Calculations on neutral antisite yttrium on the scandium sublattice in monoclinic Y2ScGaN4 [C2/m] (32-atom cell) with DFT (r2SCAN) yield a calculated largest eigenvalue gap in the neighborhood of the Fermi level of 0.989 eV and a calculated highest occupied to lowest unoccupied eigenvalue gap of 0.989 eV.